DFT-r2SCAN gives As substituting for Si in Hf2PdSi2 (Immm) (1 in 16) a lattice constant a of 3.801 Å, a lattice constant b of 5.392 Å, a lattice constant c of 8.068 Å, a mean distance from the doped site to its 3 nearest neighbours of 2.482 Å and a change in volume per atom of 0.354 %.

DD-r2SCANH gives a Fe substitutional on In (Fe(In)) in monoclinic indium germanate (substituted fraction x = 1/8) a calculated widest gap near the Fermi level of 5.331 eV, a calculated gap between filled and empty levels of 5.331 eV, a net spin moment of the cell of 5 μB and a largest spin moment on one atom of 4.339 μB. In experiments on undoped In2Ge2O7 (C2/m), the band gap is 4.43 eV.

CAM-B3LYP predicts that S substituting for O (3-fold site) in Zn2SnO4 (Cmmm) (1 in 16) has a calculated widest gap near the Fermi level of 4.762 eV and a calculated gap between filled and empty levels of 4.762 eV.

DFT (LDA) gives rhombohedral AlScGa2O6 (R3) a hole mass (harmonic mean over directions) of 1.974 m_e.

DFT-r2SCAN predicts that a Sb substitutional on Si (Sb(Si)) in tetragonal MnCu2SiSe4 (I-42m) (substituted fraction x = 1/4) has a lattice constant a of 5.675 Å, a lattice constant c of 11.06 Å, a mean distance from the doped site to its 4 nearest neighbours of 2.650 Å and a change in volume per atom of 2.823 %.

AM05 gives the (10-10) surface of FeB2 (P63/mmc) (9.6 Å film) (remark: doubtful: it includes the strain energy of another functional's geometry) a surface energy of 2.9 J/m².

DFT (LDA) predicts that a vanadium substitutional on Ge in alpha-germanium monosulfide (substituted fraction x = 1/16) has a net spin moment of the cell of 3 μB and a largest spin moment on one atom of 2.514 μB.

DFT-r2SCAN gives Mg3Sc2SiO8 (Cm) a formation energy of -3.3 eV per atom.

DFT (LDA) predicts that a thin (001)-oriented layer of AgHfSc (film thickness ca. 12 Å, Miller indices {001} in the underlying tetragonal lattice, Y substitution at the outermost Sc positions) has a work function of 3.1 eV.

DFT-HSE06 predicts that a (110)-oriented orthorhombic Sn4CuNiCa2 surface (Amm2) (film thickness 7.8 Å) has a work function of 3.9 eV.

DFT-HSE06 predicts that a (100)-oriented tetragonal Au2SmSi2 surface (I4/mmm) (film thickness 4.3 Å) has a net magnetic moment of 1.3 μB per atom.

r2SCAN+D3(BJ) gives a (110)-oriented B2 cesium hydride surface (film thickness 15.8 Å) (remark: doubtful: the cell, or its vacuum, may be too small for this result) an electron affinity of 0.4 eV.

HISS gives a thin (010)-oriented layer of yttrium orthoaluminate (approximately 11 Å thick, indexed in the unit cell of the ordered structure) an ionization potential of 7.8 eV.

DFT-r2SCAN predicts that the (100) surface of TaNb2CrN2 (P4/nmm) (9.2 Å film) has a mean distance to the nearest neighbour of 2.086 Å, a distance between the film's outermost nuclei of 8.186 Å and a shortest distance between two atoms of 1.964 Å.

DFT-r2SCAN gives a neutral Rb-on-Cs antisite defect (Rb(Cs)) in monoclinic K2RbCsCl4 (P2/m) (periodic cell with 32 atoms) a mean outward shift of the defect site's first shell of neighbours of -0.097 Å and a largest shift of a host atom of 0.100 Å.

DFT (LDA) predicts that hexagonal AlNi2Nb (P63/mmc) has a density of states within about 0.4 eV of the Fermi level of 0.574 states/eV per atom.